compound  symmetry  case  theory  result
GaN  -  As–B complex (As_N–B_Ga), charge +1, spin 1/2, about Cs symmetry, nucleus: N with 4 Ga at 1.93 to 1.96 Å, 3.38 Å from the atom with the most spin, mean of 2 alike  PBEsol on HSE06 geometries  ¹⁴N Fermi contact hyperfine constant 3.13 MHz; ¹⁴N dipolar HFCC A_dip (A∥ = A_iso + 2A_dip) 1.97 MHz; ¹⁴N NQCC 0.37 MHz; local spin population from Voronoi analysis 0.039 electrons
wurtzite AlN  P63mc  B on Al's site next to Si on Al's site, charge 0, spin 1/2, about C1 symmetry, nucleus: N with 1 B at 1.59 Å and 3 Al at 1.90 to 1.92 Å, 1.59 Å from the atom with the most spin  PBEsol on HSE06 geometries  ¹⁴N Fermi contact hyperfine constant 14.5 MHz; ¹⁴N dipolar HFCC A_dip (A∥ = A_iso + 2A_dip) 1.81 MHz; ¹⁴N NQCC 1.36 MHz; local spin population from Voronoi analysis 0.047 electrons
h-BN  -  C–C complex (C_N–C_N), at the measured lattice, charge +1, spin 1/2, about C2v symmetry, nucleus: N with 3 B at 1.44 Å, 2.59 Å from the atom with the most spin  HSE  ¹⁴N Fermi contact hyperfine constant 4.00 MHz; ¹⁴N dipolar HFCC A_dip (A∥ = A_iso + 2A_dip) 5.37 MHz; ¹⁴N NQCC 0.91 MHz; η 0.28; local spin population from Voronoi analysis 0.100 electrons; Ns↑ − Ns↓ in the atom's PAW sphere 0.003 electrons
beta-N4Si3  P63/m, hexagonal  Ag atom occupying a Si lattice site, charge -2, spin 1/2, about Cs symmetry, nucleus: N with 2 Si at 1.63 to 1.64 Å and 1 Ag at 2.09 Å, 2.09 Å from the atom with the most spin, mean of 2 alike  DD-PBE0 on HSE06 geometries  ¹⁴N Fermi contact hyperfine constant 3.51 MHz; ¹⁴N dipolar HFCC A_dip (A∥ = A_iso + 2A_dip) 2.32 MHz; ¹⁴N NQCC -0.91 MHz; local spin population from Voronoi analysis 0.042 electrons